Simulation summary

r2SCAN+rVV10//rev-vdW-DF2 run on CH2C(C)CHC_ads on ruthenium (0001) (remark: the same calculation in rev-vdW-DF2 missed its lab check) finished: E_f (vs. CH4(g), H2(g)) = 4.79 eV
optB88-vdW//rev-vdW-DF2 run on N(CH3)2/TiSi(210) (Si termination, lattice parameters b < c < a) (remark: the same calculation in rev-vdW-DF2 missed its lab check) finished: reaction energy to form it from the gases CH4, NH3 and H2 = 0.98 eV
rev-vdW-DF2 run on CH2CCHCCH2_ads on molybdenum (111) (remark: this method missed its lab check) finished: E_f (vs. CH4(g), H2(g)) = 3.90 eV
DD-PBE0 run on F_O defect in a-In-Ga-Zn-O with a cation ratio of In:Ga:Zn = 10:1:1, n-type limit (E_F at the CBM), ½F2 and ½O2 reservoirs, O site with pre-defect bonds to In of 2.11, 2.18, 2.20 and 2.44 Å (remark: a learned potential made the glass; not checked against measurements; one site in one model) finished: E_form, charge state +1 = -1.40 eV
rev-vdW-DF2 run on OH adsorbed on Rh(111) precovered with 9.9 CO per nm², 1.01 nm² cell (remark: this method missed its lab check on clean surfaces) finished: E_f (vs. H2O(g), H2(g)) = 0.30 eV, change in adsorption energy relative to the clean surface (positive = weaker binding) = 0.31 eV
HISS run on N_O in a-InGaZnO4, for E_F at the conduction band minimum and ½N2 and ½O2 reservoirs, at the oxygen site formerly bound to gallium at 1.85 and 1.86 Å and zinc at 2.11 Å (remark: a learned potential made the glass; not checked against measurements, and a related check on crystals missed; one site in one model; includes a lasting rearrangement of the glass) finished: E_form, charge state +1 = 5.71 eV
r2SCAN+rVV10//rev-vdW-DF2 run on W(OH) adsorbed on Si-terminated t-WSi2(112) (remark: the same calculation in rev-vdW-DF2 missed its lab check) finished: ΔE_f (vs. W(s), H2O(g), H2(g)) = -0.63 eV
DD-PBE0 run on amorphous indium gallium zinc oxide (In:Ga:Zn = 1:4:1 in atomic ratio) with interstitial fluorine, fluoride site at q = -1, bond lengths F–Ga 1.95 Å, F–In 2.33 and 2.38 Å, Fermi level at the CBM, relative to ½F2 (remark: a learned potential made the glass; not checked against measurements; one site in one model) finished: E_form, charge state -1 = -4.27 eV
RPBE//rev-vdW-DF2 run on SiH2I_ads on copper (111) (remark: the same calculation in rev-vdW-DF2 missed its lab check) finished: reaction energy to form it from the gases SiH4, HI and H2 = -0.84 eV
DFT-HSE06 run on interstitial H near the interface of pseudomorphic Al0.25Ga0.75N on GaN(0001), 2.5 Å into the GaN from interface 2, the N face, (000-1), of GaN against Al0.25Ga0.75N, bonded to 1 N at charge +1, bonded to 3 Ga at charge -1, Fermi level at the VBM of GaN, against H2 molecules (remark: one site in one model; not checked against measurements) finished: E_form(q = +1) = -0.71 eV, E_form(q = 0) = 3.02 eV, E_form(q = -1) = 5.02 eV
rev-vdW-DF2 run on SiH adsorbed on Si-terminated PtSi(011) (axes b < a < c) (remark: this method missed its lab check) finished: E_f (vs. SiH4(g), H2(g)) = -0.28 eV
DFT-HSE06 run on interstitial F in amorphous In-Ga-Zn oxide (In:Ga:Zn = 4:1:1), at a site where it rests at charge -1 as a fluoride ion, with F bonded to In at 2.18 Å, In at 2.20 Å, Zn at 2.23 Å, Fermi level at the conduction band minimum, against ½F2 (remark: a learned potential made the glass; not checked against measurements; one site in one model) finished: E_form, charge state -1 = -3.08 eV
rev-vdW-DF2 run on CH3CH2CH2CH on the Al-terminated (110) surface of Al3Ti (remark: this method missed its lab check) finished: E_f (vs. CH4(g), H2(g)) = 2.67 eV
r2SCAN+rVV10//rev-vdW-DF2 run on cyclo[CH(SiH)CHCHCHCH]* on Si-terminated C54-TiSi2(111) (remark: the same calculation in rev-vdW-DF2 missed its lab check) finished: reaction energy to form it from the gases SiH4, CH4 and H2 = 6.04 eV
optB88-vdW//rev-vdW-DF2 run on Ta((CH3)3CN)(N(CH3)2)2(NH3) adsorbed on N-terminated ε-TaN(10-11) (remark: the same calculation in rev-vdW-DF2 missed its lab check) finished: E_form using solid Ta and CH4, NH3 and H2 gases as references = 0.84 eV
DD-PBE0 run on amorphous gallium zinc oxide (2:1 Ga:Zn) with one O replaced by N, for E_F at the conduction band minimum and ½N2 and ½O2 reservoirs, at the oxygen site formerly bound to gallium at 1.83 and 1.94 Å and zinc at 2.09 Å (remark: a learned potential made the glass; not checked against measurements, and a related check on crystals missed; a single hole may be bound too weakly; one site in one model) finished: E_form, charge state 0 = 4.90 eV
DD-PBE0 run on amorphous indium zinc oxide (5:1 In:Zn) with one O replaced by F, for E_F at the conduction band minimum and ½F2 and ½O2 reservoirs, at the oxygen site formerly bound to zinc at 1.87 and 1.91 Å and indium at 2.03 Å (remark: a learned potential made the glass; not checked against measurements; one site in one model; includes a lasting rearrangement of the glass) finished: E_form, charge state -1 = 0.68 eV
rev-vdW-DF2 run on CHNH2 on the Al-terminated (100) surface of RuAl (remark: this method missed its lab check) finished: reaction energy to form it from the gases CH4, NH3 and H2 = 1.47 eV
rev-vdW-DF2 run on SiH2 on the Si-terminated (10-12) surface of TaSi2 (remark: this method missed its lab check) finished: E_f (vs. SiH4(g), H2(g)) = -0.85 eV
HISS run on an interstitial O2 molecule in amorphous In-Ga oxide (In:Ga = 1:2), at a site beside a void where it rests at charge 0 as a triplet O2 molecule, with O bonded to Ga at 2.26 Å, and O bonded to no metal, Fermi level at the conduction band minimum, against O2 gas (remark: a learned potential made the glass; not checked against measurements, and a related check on crystals missed; without dispersion; one site in one model) finished: E_form, charge state 0 = 1.80 eV, E_form, charge state -1 = 0.11 eV, E_form, charge state -2 = -0.72 eV
rev-vdW-DF2 run on IrH(PF3)3 adsorbed on CO-precovered Ir(111) with 5.6 CO per nm², A = 1.61 nm² (remark: this method missed its lab check on clean surfaces) finished: E_form using solid Ir and HF, PH3 and H2 gases as references = -7.64 eV, change in adsorption energy relative to the clean surface (positive = weaker binding) = 0.59 eV
DD-PBE0 run on N_O defect in a-In-Ga-Zn-O with a cation ratio of In:Ga:Zn = 5:1:3, on the site of the oxygen atom that had bonds of 1.79, 1.88 and 2.10 Å to Ga, Zn and In, E_F at the bottom of the conduction band, with respect to ½N2 and ½O2 (remark: a learned potential made the glass; not checked against measurements, and a related check on crystals missed; a single hole may be bound too weakly; one site in one model) finished: E_form, charge state 0 = 4.76 eV
RPBE//rev-vdW-DF2 run on CCHCHCHCC adsorbed on Al/Sc-terminated Al3Sc(111) (remark: the same calculation in rev-vdW-DF2 missed its lab check) finished: E_f (vs. CH4(g), H2(g)) = 9.48 eV
HISS run on O interstitial in amorphous In-Ga-O (In:Ga = 2:1), peroxide configuration when the defect charge is 0, one O coordinated to In at 2.10 and 2.12 Å, the other to In at 2.27 and 2.33 Å, Fermi energy at the conduction band edge, relative to ½O2 (remark: a learned potential made the glass; not checked against measurements, and a related check on crystals missed; one site in one model) finished: E_form, charge state 0 = 1.17 eV, E_form, charge state -2 = -1.24 eV